First-principles data

DFT (LDA) gives $\mathrm{Li_{Cu}}$ in tetragonal copper(II) sulfide (P4$_{2}$/mmc) (1 in 16) (remark: doubtful: it includes the strain energy of another functional's geometry) a substitutional energy of -1.55 eV.